Task: estimate the r²SCAN + spin-orbit coupling result for Tl2InVF6 (space group P-1).
Answer: orbital moments (spins along [0.32 −0.45 1], V) -0.041 μB and orbital moments (spins along [−0.75 1 0.24], V) -0.038 μB

Q: What does r²SCAN + spin-orbit coupling give for Fe6 P4 Ta1 (space group P-6m2)?
A: The orbital moments (spins along c, Ta) is -0.016 μB.